Calculated properties

amorphous LaAlO₃ network, one H2 molecule, lowest-energy interstitial site of one cell, centre 2.4 Å from the nearest pristine host atom, shortest contact with the host H···O 2.29 Å, static configuration; r2SCAN+rVV10 (remark: a learned potential made the glass); Bader charge of the molecule -0.03 e; bond length in the molecule 0.759 Å; largest displacement of an atom of the glass 0.18 Å; strain energy of the glass 0.06 eV
amorphous GeSe₂ network, one CO2 molecule, lowest-energy interstitial site of one cell, centre 1.73 Å from the nearest pristine host atom, shortest contact with the host O···Se 3.04 Å, static configuration; r2SCAN+rVV10 (remark: a learned potential made the glass; counted from a lower form of the glass); Bader charge of the molecule -0.06 e; longest bond length in the molecule 1.172 Å; largest displacement of an atom of the glass 1.88 Å; strain energy of the glass 0.02 eV
amorphous Y₂O₃ network, one N2 molecule, lowest-energy interstitial site of one cell, centre 2.06 Å from the nearest pristine host atom, shortest contact with the host N···O 2.49 Å, static configuration; r2SCAN+rVV10 (remark: a learned potential made the glass; bonds of the glass change); Bader charge of the molecule -0.20 e; bond length in the molecule 1.120 Å; largest displacement of an atom of the glass 1.02 Å; strain energy of the glass 0.76 eV
amorphous Y₂Si₂O₇ network, one H2 molecule, lowest-energy interstitial site of one cell, centre 2.49 Å from the nearest pristine host atom, shortest contact with the host H···O 2.18 Å, static configuration; r2SCAN+rVV10 (remark: a learned potential made the glass); Bader charge of the molecule -0.01 e; bond length in the molecule 0.752 Å; largest displacement of an atom of the glass 0.06 Å; strain energy of the glass 0.01 eV
amorphous HfAl₂O₅ network, one H2 molecule, saddle point at a single cell's diffusion bottleneck, whose center is 1.61 Å from the closest atom of the guest-free glass, closest contact d(H–O) = 1.74 Å; r2SCAN+rVV10 (remark: a learned potential made the glass; bonds of the glass change; for the intact gas, which may also react with the glass; one of the path's saddles is unconfirmed, so the barrier may be too low); Bader charge of the molecule -0.09 e; bond length in the molecule 0.748 Å; largest displacement of an atom of the glass 0.52 Å; strain energy of the glass 0.84 eV
amorphous SnO₂ network, one H2O molecule, lowest-energy interstitial site of one cell, centre 1.91 Å from the nearest pristine host atom, shortest contact with the host H···O 1.34 Å, static configuration; r2SCAN+rVV10 (remark: a learned potential made the glass; for the intact gas, which may also react with the glass); Bader charge of the molecule 0.02 e; longest bond length in the molecule 1.068 Å; largest displacement of an atom of the glass 0.66 Å; strain energy of the glass 0.98 eV
amorphous InGaZnO₄ network, one N2 molecule, lowest-energy interstitial site of one cell, centre 2.06 Å from the nearest pristine host atom, shortest contact with the host N···Zn 2.29 Å, static configuration; r2SCAN+rVV10 (remark: a learned potential made the glass; bonds of the glass change); Bader charge of the molecule -0.15 e; bond length in the molecule 1.119 Å; largest displacement of an atom of the glass 0.91 Å; strain energy of the glass 0.79 eV; strain energy that stays once the gas is removed 0.07 eV
amorphous Zr₂Al₂O₇ network, one N2 molecule, lowest-energy interstitial site of one cell, centre 1.53 Å from the nearest pristine host atom, shortest contact with the host N···O 2.24 Å, static configuration; r2SCAN+rVV10 (remark: a learned potential made the glass; bonds of the glass change; for the intact gas, which may also react with the glass); Bader charge of the molecule -0.15 e; bond length in the molecule 1.114 Å; largest displacement of an atom of the glass 1.46 Å; strain energy of the glass 1.43 eV; strain energy that stays once the gas is removed 0.91 eV
amorphous GeO₂ network, one NH3 molecule, at one cell's bottleneck, in a ring of 7 Ge and 7 O atoms, centred 1.79 Å from the nearest atom of the undisturbed glass, closest contact H to O 1.69 Å, at the transition state; r2SCAN+rVV10 (remark: a learned potential made the glass; a lower path may be missing); Bader charge of the molecule 0.18 e; longest bond length in the molecule 1.026 Å; largest displacement of an atom of the glass 0.84 Å; strain energy of the glass 1.81 eV
amorphous ZrSiO₄ network, one H2 molecule, lowest-energy interstitial site of one cell, centre 2.81 Å from the nearest pristine host atom, shortest contact with the host H···O 2.61 Å, static configuration; r2SCAN+rVV10 (remark: a learned potential made the glass); Bader charge of the molecule 0.01 e; bond length in the molecule 0.747 Å; largest displacement of an atom of the glass 0.03 Å; strain energy of the glass 0.00 eV
amorphous GeS₂ network, one H2O molecule, saddle point at a single cell's diffusion bottleneck, whose center is 2.45 Å from the closest atom of the guest-free glass, closest contact d(H–S) = 2.22 Å; r2SCAN+rVV10 (remark: a learned potential made the glass); Bader charge of the molecule -0.05 e; longest bond length in the molecule 0.976 Å; largest displacement of an atom of the glass 0.76 Å; strain energy of the glass 0.33 eV
amorphous Al3O3N, one N2 molecule, at one cell's lowest site, centred 2.15 Å from the nearest atom of the undisturbed glass, closest contact N to Al 2.36 Å, at rest; r2SCAN+rVV10 (remark: a learned potential made the glass; for the intact gas, which may also react with the glass); Bader charge of the molecule -0.19 e; bond length in the molecule 1.115 Å; largest displacement of an atom of the glass 0.31 Å; strain energy of the glass 0.46 eV